Computed values

Formula  Case  Method  Remark  Transition level above valence band of Al0.25Ga0.75N (+2/+1) [eV]  Transition level below conduction band of Al0.25Ga0.75N (+2/+1) [eV]  Transition level above valence band of amorphous SiO2 (+2/+1) [eV]  Transition level below conduction band of amorphous SiO2 (+2/+1) [eV]
N vacancy near the interface of SiO2 deposited on the polar faces of Al0.25Ga0.75N  3.9 Å into the Al0.25Ga0.75N from interface 1, the metal face, (0001), of Al0.25Ga0.75N against SiO2, at a site bonded to 2 Al + 2 Ga  HSE06  one site in one model; a metastable level; includes a wider rearrangement of the stack; this method missed its lab check  0.56  3.15  1.49  5.98